DFT results

tin selenide [R-3m] was studied in HSE06 with spin-orbit coupling, where its difference between the direct and fundamental band gaps (HSE06+SOC) equals 0.00 eV and its spin–orbit lowering of the HSE06 gap Eg equals 0.05 eV.

Within r2SCAN meta-GGA, YMg3Hf12C4N12 [Fmm2] is found to have a width of the hyperbolic energy window of 0.00 eV, a CIELAB chroma of 21, a L* of 43, an a* (redness/greenness) of 18, a b* (yellowness/blueness) of -11 and a smallest eigenvalue of the plasma frequency tensor of 4.18 eV.

Ag6SF2 [P-31c] (no spin) was studied in r2SCAN meta-GGA, where its ΔEf equals -0.6 eV/atom.

Within r2SCAN+rVV10, ZnAlAsSe [R3m] is found to have a shear modulus μ of 37 GPa and an E of 95 GPa.

a (110)-oriented zinc blende boron arsenide surface was studied in r2SCAN meta-GGA, where its surface energy per unit area equals 1.6 J m-2.

KSr2BiTi4O12 [Pmm2] was studied in r2SCAN, at 0 K, by one route, where its spontaneous polarization equals 63.1 μC/cm².

SrSc2Se4 [P2/m] was studied in HSE06 hybrid DFT, where its calculated minimum direct band gap equals 1.60 eV.

Within r2SCAN+rVV10, CuHg2GaTe4 [I-4] (temperature: 300) (remark: without scattering by electrons) is found to have a κL along the highest-κ direction at room temperature (r2SCAN, BTE) of 1.29 W/(m·K), an average LTC at room temperature excluding isotope scattering, from r2SCAN Boltzmann transport calculations of 1.29 W/(m·K), an aa component of the lattice thermal conductivity tensor at room temperature (BTE with r2SCAN force constants) of 1.28 W/(m·K), a κL along b at room temperature (r2SCAN, phonon BTE) of 1.28 W/(m·K) and a κL,c(300 K) from DFT (r2SCAN) + phonon BTE of 1.29 W/(m·K).

Within r2SCAN+rVV10, a (210)-oriented Mg3VS4 surface [Pm-3m] is found to have a surface energy per unit area of 1.0 J m-2.

antifluorite diiridium phosphide was studied in DFT (PBEsol), where its density ρ equals 16.29 g/cm³, its decomposition energy (negative if stable) equals -38 meV per atom and its Fermi-level density of states equals 0.28 per eV per atom. In experiments on it, the density is 16.163 g/cm³ (x-ray).

Within r2SCAN meta-GGA, AlZr4N3 [P63/mmc] (no spin) is found to have an average volume per atom of 14 Å3/atom.

FeSi-type osmium monosilicide was studied in r2SCAN meta-GGA, where its ΔEf equals -0.4 eV/atom. Experimentally, it has a formation enthalpy of -65.2 kJ/mol (298 K).

Within r2SCAN meta-GGA, the (112) surface of CaPt2Si2 [I4/mmm] is found to have a WF of 4.2 eV.

Within r2SCAN+rVV10, the (211) surface of Li2MgSnTe4 [I-4] is found to have a surface energy per unit area of 0.5 J m-2.

ZrMo6S8 [P-1] was studied in an independent-particle absorption spectrum (r2SCAN, shifted to HSE06's gap) (remark: by direct transitions alone, 0.17 eV above the indirect gap), where its photon energy at which the absorption coefficient reaches 1 μm⁻¹ equals 1.09 eV.

Cs3Li2ScCl2F6 [P-3m1] was studied in r2SCAN meta-GGA (remark: without LO-TO splitting), where its highest optical phonon frequency at Γ equals 550 cm-1.

Within HSEsol, BeGaAsTe [P3m1] is found to have a ΔEf of -0.5 eV/atom.

Mn3InO6 [Ia-3] was studied in r2SCAN meta-GGA, where its maximum atomic magnetic moment μ_max equals 3.26 μ_B, its μ0M equals 0.00 T and its E(lowest non-FM order) − E(FM) equals -27 meV per magnetic atom.

CaPrSe2 [P4/mmm] was studied in r2SCAN meta-GGA, where its ΔEf equals -2.2 eV/atom.

Mg2AsP [P212121] was studied in r2SCAN meta-GGA, where its calculated minimum direct band gap equals 1.64 eV.

Within r2SCAN meta-GGA, sodium tetrafluoroaluminate [Cmcm] (remark: without LO-TO splitting) is found to have a highest optical phonon frequency at Γ of 689 cm-1.

The (110) surface of La2MgBi [Fm-3m] was studied in r2SCAN meta-GGA, where its surface energy per unit area equals 0.5 J m-2.

Sc5Zr3N8 [R-3m] was studied in r2SCAN meta-GGA, where its net magnetization equals 0.0 μB/atom.

Within G₀W₀@r2SCAN (with r2SCAN's spin-orbit coupling added), ThMo6Se8 [R-3] is found to have a calculated Eg^dir (G0W0+SOC) of 1.08 eV and a calculated G₀W₀+SOC gap difference Eg(direct) − Eg(fundamental) of 0.13 eV.